4H-SiC in P63mc, C on Si's site next to Ti on Si's site, in its lowest form at each charge | DD-r²SCAN (remark: not checked against measurements) | charge-state -1 relaxation volume, Fermi level pinned to the valence band edge -2.8 Å³ | charge-state -1 relaxation volume, Fermi level pinned to the conduction band edge -3.2 Å³ | slope of defect formation energy vs. (001) biaxial tensile strain, charge state -1, Fermi level at VBM 42 meV/% | lowest slope of formation energy vs. tensile strain among defect orientations, uniaxial stress along [100], charge -1, Fermi level at the valence band maximum -29 meV/% | upper limit over orientations of the formation energy vs. tensile strain slope, uniaxial stress along [100], charge -1, Fermi energy at the valence band edge 41 meV/%
wurtzite GaN in P63mc, pair made of Ge incorporated on the Ga sublattice and Li incorporated on the Ga sublattice, minimum-energy configuration at every charge state | HSE06 (remark: not checked against measurements) | charge-state +1 relaxation volume, Fermi level pinned to the valence band edge 2.5 Å³ | charge-state +1 relaxation volume, Fermi level pinned to the conduction band edge 8.6 Å³ | slope of defect formation energy vs. (001) biaxial tensile strain, charge state +1, Fermi level at VBM -97 meV/% | lowest slope of formation energy vs. tensile strain among defect orientations, uniaxial stress along [100], charge +1, Fermi level at the valence band maximum -50 meV/% | upper limit over orientations of the formation energy vs. tensile strain slope, uniaxial stress along [100], charge +1, Fermi energy at the valence band edge -10 meV/%
HfO2 in Pca21, pair made of C incorporated on the O sublattice and La incorporated on the Hf sublattice, minimum-energy configuration at every charge state | HSE06 (remark: not checked against measurements) | charge-state +1 relaxation volume, Fermi level pinned to the valence band edge 17.1 Å³ | charge-state +1 relaxation volume, Fermi level pinned to the conduction band edge 18.5 Å³ | slope of defect formation energy vs. (001) biaxial tensile strain, charge state +1, Fermi level at VBM -426 meV/% | ∂E_form/∂ε for [100] uniaxial loading with free lateral relaxation, tensile strain positive, charge +1, Fermi energy at the VBM -268 meV/%
monoclinic ZrO2, pair made of Ca incorporated on the Zr sublattice and N incorporated on the O sublattice, minimum-energy configuration at every charge state | DD-r²SCAN (remark: not checked against measurements) | charge-state +3 relaxation volume, Fermi level pinned to the valence band edge 17.6 Å³ | charge-state +3 relaxation volume, Fermi level pinned to the conduction band edge 18.5 Å³ | slope of defect formation energy vs. (001) biaxial tensile strain, charge state +3, Fermi level at VBM -130 meV/% | ∂E_form/∂ε for [100] uniaxial loading with free lateral relaxation, tensile strain positive, charge +3, Fermi energy at the VBM -88 meV/%
Ge-I, pair made of N on a lattice site and Sn on a lattice site, minimum-energy configuration at every charge state | DD-r²SCAN | charge-state -1 relaxation volume, Fermi level pinned to the valence band edge -9.1 Å³ | charge-state -1 relaxation volume, Fermi level pinned to the conduction band edge -16.8 Å³ | lower bound over defect orientations of the formation energy change per unit tensile biaxial strain in the (001) plane, charge -1, Fermi level at VBM 22 meV/% | maximum dE_f/dε over defect orientations for biaxial tensile strain in the (001) plane, q = -1, EF at the VBM 119 meV/% | lowest slope of formation energy vs. tensile strain among defect orientations, uniaxial stress along [110], charge -1, Fermi level at the valence band maximum -54 meV/% | upper limit over orientations of the formation energy vs. tensile strain slope, uniaxial stress along [110], charge -1, Fermi energy at the valence band edge 94 meV/%
zinc blende GaP, Hf incorporated on the Ga sublattice, minimum-energy configuration at every charge state | HSE06 (remark: not checked against measurements) | charge-state -1 relaxation volume, Fermi level pinned to the valence band edge 10.7 Å³ | charge-state -1 relaxation volume, Fermi level pinned to the conduction band edge 14.0 Å³ | slope of defect formation energy vs. (001) biaxial tensile strain, charge state -1, Fermi level at VBM -67 meV/% | ∂E_form/∂ε for [110] uniaxial loading with free lateral relaxation, tensile strain positive, charge -1, Fermi energy at the VBM -33 meV/%
alpha-quartz SiO2, pair made of an O vacancy defect and a Si vacancy defect, minimum-energy configuration at every charge state | HSE06 (remark: depends on the cell's size; not checked against measurements) | V_rel (q = 0) -38.5 Å³ | strain derivative of the formation energy in charge state 0 under tensile biaxial strain in the (001) plane -68 meV/% | lowest slope of formation energy vs. tensile strain among defect orientations, uniaxial stress along [100], charge 0 -132 meV/% | maximum ∂E_form/∂ε over orientations, uniaxial tension along [100] with lateral relaxation, charge state 0 100 meV/%
HfZrO4 in Pc, Al on Hf's site next to Ta on Hf's site, an ordered alloy, in its lowest form at each charge | DD-r²SCAN (remark: not checked against measurements) | charge-state +1 relaxation volume, Fermi level pinned to the valence band edge -6.0 Å³ | charge-state +1 relaxation volume, Fermi level pinned to the conduction band edge -3.8 Å³
MgO in Fm-3m, pair made of Ga incorporated on the Mg sublattice and a Mg vacancy defect, minimum-energy configuration at every charge state | HSEsol (remark: not checked against measurements) | V_rel (q = 0) -0.5 Å³
anatase (TiO2), K interstitial, in the most stable geometry along its diffusion pathway | PBEsol (remark: not checked against measurements) | charge-state +1 relaxation volume, Fermi level pinned to the valence band edge 16.8 Å³ | charge-state +1 relaxation volume, Fermi level pinned to the conduction band edge 15.6 Å³
2H-AlN, pair made of Si incorporated on the Al sublattice and Ti incorporated on the Al sublattice, minimum-energy configuration at every charge state | HSE06 (remark: not checked against measurements) | V_rel (q = 0) 3.3 Å³ | strain derivative of the formation energy in charge state 0 under tensile biaxial strain in the (001) plane -142 meV/% | lowest slope of formation energy vs. tensile strain among defect orientations, uniaxial stress along [100], charge 0 -70 meV/% | maximum ∂E_form/∂ε over orientations, uniaxial tension along [100] with lateral relaxation, charge state 0 -38 meV/%
Si-I, pair made of Al on a lattice site and Bi on a lattice site, minimum-energy configuration at every charge state | r²SCAN | V_rel (q = 0) 19.9 Å³ | strain derivative of the formation energy in charge state 0 under tensile biaxial strain in the (001) plane -152 meV/% | lowest slope of formation energy vs. tensile strain among defect orientations, uniaxial stress along [110], charge 0 -75 meV/% | maximum ∂E_form/∂ε over orientations, uniaxial tension along [110] with lateral relaxation, charge state 0 -68 meV/%
cassiterite (SnO2), Ca incorporated on the Sn sublattice, minimum-energy configuration at every charge state | HSEsol (remark: not checked against measurements) | V_rel (q = 0) 12.0 Å³
VC in Fm-3m, bound B–vacancy pair, with the vacancy on the V site,, B coordinated to 4 C, host C in off-lattice positions | r²SCAN (remark: run without spin, though r2SCAN would give the crystal moments; rough, from a coarse k-mesh) | relaxation volume ΔV_rel 0.1 Å³
Ru2Al3 in I4/mmm, S interstitial, energetically preferred site, S with 2 Al and 4 Ru neighbors | r²SCAN (remark: rough, from a coarse k-mesh) | relaxation volume ΔV_rel 20.7 Å³
cubic BAs, Ge interstitial, in the most stable geometry along its diffusion pathway | PBEsol (remark: not checked against measurements) | V_rel (q = 0) 29.9 Å³
ZB GaAs, pair made of Si incorporated on the Ga sublattice and a H interstitial, minimum-energy configuration at every charge state | r²SCAN | V_rel (q = 0) -0.6 Å³ | strain derivative of the formation energy in charge state 0 under tensile biaxial strain in the (001) plane 3 meV/% | lowest slope of formation energy vs. tensile strain among defect orientations, uniaxial stress along [110], charge 0 -2 meV/% | maximum ∂E_form/∂ε over orientations, uniaxial tension along [110] with lateral relaxation, charge state 0 5 meV/%
C in Fd-3m, Be on C's site next to interstitial H, in its lowest form at each charge | r²SCAN | V_rel (q = 0) 6.3 Å³ | biaxial strain coefficient of the defect formation energy ((001) plane, tensile positive), lowest value over all orientations, charge state 0 -330 meV/% | upper bound over defect orientations of the formation energy change per unit tensile biaxial strain in the (001) plane, defect charge 0 -287 meV/% | lowest slope of formation energy vs. tensile strain among defect orientations, uniaxial stress along [110], charge 0 -202 meV/% | maximum ∂E_form/∂ε over orientations, uniaxial tension along [110] with lateral relaxation, charge state 0 -93 meV/%
zinc-blende InP in F-43m, Ga on P's site, in its lowest form at each charge | DD-r²SCAN (remark: the spin is unsure) | V_rel (q = 0) 9.6 Å³ | biaxial strain coefficient of the defect formation energy ((001) plane, tensile positive), lowest value over all orientations, charge state 0 -64 meV/% | upper bound over defect orientations of the formation energy change per unit tensile biaxial strain in the (001) plane, defect charge 0 -26 meV/% | lowest slope of formation energy vs. tensile strain among defect orientations, uniaxial stress along [110], charge 0 -60 meV/% | maximum ∂E_form/∂ε over orientations, uniaxial tension along [110] with lateral relaxation, charge state 0 -3 meV/%
cubic Sc2O3 in Ia-3, Fe on Sc's site next to a vacancy of Sc, in the lowest form on its migration path | r²SCAN (remark: a rival form or path lies close; not checked against measurements) | charge-state -3 relaxation volume, Fermi level pinned to the valence band edge 6.0 Å³ | charge-state -3 relaxation volume, Fermi level pinned to the conduction band edge 2.1 Å³
ZrN in Fm-3m, bound B–vacancy pair, with the vacancy on the N site,, B adjacent to 6 Zr | r²SCAN (remark: rough, from a coarse k-mesh) | relaxation volume ΔV_rel 4.9 Å³
PdSi in Pnma, pair made of a C interstitial and a Si vacancy defect | r²SCAN (remark: another form may be the real one; only metastable, as the same atoms are lower as a pair) | Ω_rel (supercell size: 192 sites) 5.0 Å³ | shortest defect–Si distance 1.78 Å | C defect to vacant-site-center distance 1.93 Å | Bader charge of the C defect atom -1.89 e
ZrSiO4 in I41/amd, F on O's site next to Y on Zr's site, in its lowest form at each charge | HSEsol (remark: not checked against measurements) | V_rel (q = 0) 7.8 Å³ | strain derivative of the formation energy in charge state 0 under tensile biaxial strain in the (001) plane -138 meV/% | lowest slope of formation energy vs. tensile strain among defect orientations, uniaxial stress along [100], charge 0 -80 meV/% | maximum ∂E_form/∂ε over orientations, uniaxial tension along [100] with lateral relaxation, charge state 0 -51 meV/%
HfSiO4 in I41/amd, pair made of La incorporated on the Hf sublattice and N incorporated on the O sublattice, minimum-energy configuration at every charge state | DD-r²SCAN (remark: the pair may not be bound; not checked against measurements) | charge-state -2 relaxation volume, Fermi level pinned to the valence band edge 21.6 Å³ | charge-state -2 relaxation volume, Fermi level pinned to the conduction band edge 13.8 Å³ | slope of defect formation energy vs. (001) biaxial tensile strain, charge state -2, Fermi level at VBM -423 meV/% | lowest slope of formation energy vs. tensile strain among defect orientations, uniaxial stress along [100], charge -2, Fermi level at the valence band maximum -206 meV/% | upper limit over orientations of the formation energy vs. tensile strain slope, uniaxial stress along [100], charge -2, Fermi energy at the valence band edge -195 meV/%